Calculations on Na4LiF5 (space group I4/mmm) with PBE yield a B0 of 47 GPa.
With optB88-vdW, we obtain for Sn2ZrHfO6 (space group Pmm2) (on the lattice of Ge2ZrHfO6) an electron band mass of 0.32 m_0.
Calculations on ZrTiSe4 (space group P2/m) with PBE+D3(BJ) yield a density of electronic states g(E) within roughly 0.2 eV on either side of the Fermi level of 0.214 states/eV per atom.
Calculations on ordered Ge0.5Si0.5O2 (space group P1) (ordered P1 structure with 50% unlike-atom pairs) with PBE yield a crystallographic density Dx of 2.815 g/cm³, an average nearest-neighbor distance of 1.673 Å, a cell length a of 5.191 Å, a unit-cell edge length b of 8.820 Å and a c-axis lattice parameter of 9.797 Å.
With PBEsol, we obtain for PtNiGe (space group I-4m2) (-2.25% biaxial strain in the (001) plane) a density of electronic states g(E) within roughly 0.2 eV on either side of the Fermi level of 0.366 states/eV per atom and a mean Fermi speed of 7.951 10⁵ m/s.
With PET-MAD-S 1.6 (machine-learned potential), we obtain for Na4BaS2Br2 (space group P4/mmm) an E_f of -1.68 eV atom⁻¹.
With PBE, we obtain for TiVO4 (space group Cmmm) (-1% uniaxial strain along [001]) a magnetic moment of 0.17 μB per atom.
With PBEsol, we obtain for CdGa2Se4 (space group I-4) (at the lattice parameters of CdGa2S4) a c33 of 82.91 GPa, a c44 of 37.95 GPa, a Poisson's ratio (Voigt–Reuss–Hill average) of 0.355, a polycrystalline longitudinal sound velocity of 4.044 km/s, a transverse wave speed cT in a polycrystalline solid of 1.917 km/s and a θD from the mean sound velocity of 228.5 K.
In the lab, Ni (fcc, Fm-3m) shows an ordered moment of 0.6 μB (for Ni, 0 K, neutron diffraction). With r2SCAN, we obtain for Ni (space group P63/mmc) a Fermi-level density of states of 1.339 states/eV per atom, a mean Fermi speed of 2.616 10⁵ m/s, a spin polarisation in the vicinity of the Fermi level of -77.57 % and a maximum local spin moment of 0.818 μ_B.
With PBE, we obtain for TiMoN (space group C2/c) a density of electronic states g(E) within roughly 0.4 eV on either side of the Fermi level of 0.576 states/eV per atom.
With PET-OMat-S (machine-learned potential), we obtain for ordered FeGe0.25Si0.75 (space group R3) a Hill-averaged shear modulus GH of 122.9 GPa, a modulus of elasticity (Hill average) of 305.0 GPa, a c11 of 362.6 GPa, a c12 of 113.7 GPa, a c13 of 108.0 GPa and a c33 of 379.9 GPa.
With PBE, we obtain for Co3Sn2 (space group R-3m) (+3% equibiaxial strain in (0001)) (remark: doubtful) a ΔE vs. the undeformed cell of 19.56 meV atom⁻¹ and a ⟨σ∥⟩ (tension positive) of 5.929 GPa.